- SnCO4 (space group C2/m): DFT (r2SCAN) (remark: doubtful) hole mass (harmonic mean over directions) 2.338 m_e
- ordered Sc0.6In0.4N (space group R-3m), -3.6% uniaxial strain along [0001]: DFT (PBEsol) hole mass (harmonic mean over directions) 0.590 m_e, energy relative to the unstrained cell 16.05 meV/atom, uniaxial stress, positive in tension -11.78 GPa
- MgZnO2 (space group Cm), +0.75% uniaxial strain along [100]: DFT (PBE) hole mass (harmonic mean over directions) 0.858 m_e, energy relative to the unstrained cell 0.218 meV/atom, uniaxial stress, positive in tension 0.875 GPa
- GaYSb2 (space group P3m1): DFT-LDA hole mass (harmonic mean over directions) 0.197 m_e
- alpha-CaAlF5, +3% shear strain between [001] and [010]: DFT (PBE) (remark: doubtful) hole mass (harmonic mean over directions) 5.091 m_e
- Y3Sc2GaN6 (space group P3m1): DFT (PBE) hole mass (harmonic mean over directions) 0.535 m_e
- LiBiO2 (space group P-6m2): r2SCAN+D3(BJ) hole mass (harmonic mean over directions) 0.248 m_e
- Li5BiO (space group F-43m), at 2 GPa: r2SCAN+D4 hole mass (harmonic mean over directions) 0.204 m_e
- ordered GaTe0.125Se0.875 (space group P3m1), -2.4% biaxial strain in the (0001) plane: PBE+D3(BJ) hole mass (harmonic mean over directions) 0.262 m_e, energy relative to the unstrained cell 10.69 meV/atom, mean in-plane stress, positive in tension -2.828 GPa
- HfZrCl8 (space group P2), +1.5% biaxial strain in the (001) plane, other dimensions held: DFT-LDA (remark: doubtful) hole mass (harmonic mean over directions) 2.030 m_e
- CSiO4 (space group F-43m): DFT (PBEsol) (remark: doubtful) hole mass (harmonic mean over directions) 1.422 m_e
- cubic PbZrO3 (space group Pm-3m): DFT-LDA (remark: doubtful) hole mass (harmonic mean over directions) 1.570 m_e
- ZrS2O6 (space group Pa-3): DFT-LDA hole mass (harmonic mean over directions) 2.381 m_e
- zinc-blende AlSb, +1% biaxial strain in the (001) plane: DFT (r2SCAN) hole mass (harmonic mean over directions) 0.193 m_e, energy relative to the unstrained cell 1.560 meV/atom, mean in-plane stress, positive in tension 0.857 GPa [observed: unstrained AlSb (F-43m): hole mass 0.4 m_e (mean value)]
- KTlF4 (space group I4/mcm): PBEsol+D3(BJ) (remark: doubtful) hole mass (harmonic mean over directions) 3.668 m_e
- InBGaAl2N5 (space group R3m): DFT (PBEsol) hole mass (harmonic mean over directions) 0.648 m_e
- YScInN3 (space group I4mm), +2% biaxial strain in the (100) plane, other dimensions held: rev-vdW-DF2 hole mass (harmonic mean over directions) 0.370 m_e
- BAl2N3 (space group P63mc): AM05 hole mass (harmonic mean over directions) 0.795 m_e
- MgPbSe2 (space group P3m1): revPBE hole mass (harmonic mean over directions) 0.610 m_e
- CdSe (space group P63mc): DFT (PBEsol) hole mass (harmonic mean over directions) 0.136 m_e [observed: CdSe (wurtzite, P63mc): hole mass 0.63 m_e (density-of-states, valence band v1)]
- HfZrNi2Sn2 (space group R3m), +1% uniaxial strain along [0001]: DFT-LDA hole mass (harmonic mean over directions) 0.584 m_e, energy relative to the unstrained cell 1.055 meV/atom, uniaxial stress, positive in tension 1.981 GPa
- ordered Hg0.2Cd0.8Te (space group I-4), on the lattice of HgZn4Te5: vdW-DF-cx hole mass (harmonic mean over directions) 0.137 m_e
- MoSeTe, sheet: r2SCAN+rVV10 hole mass (harmonic mean over directions) 0.681 m_e
- Rb3CsCl3I (space group Pm-3m), -2% uniaxial strain along [110]: DFT (PBE) hole mass (harmonic mean over directions) 1.443 m_e, energy relative to the unstrained cell 0.781 meV/atom, uniaxial stress, positive in tension -0.259 GPa